Simulation summary

Task: estimate the r2SCAN result for BaS [P63/mmc] (+6.75% shear strain between [0001] and [11-20]).
Answer: energy relative to the unstrained cell 11.24 meV/atom and shear stress 1.620 GPa

Task: estimate the PET-OMat-S (machine-learned potential) result for Hf6P2As [P-62m].
Answer: shear modulus (Hill average) 65.32 GPa, Young's modulus (Hill average) 170.3 GPa, elastic constant C11 221.1 GPa, elastic constant C12 100.6 GPa, elastic constant C13 112.3 GPa and elastic constant C33 208.9 GPa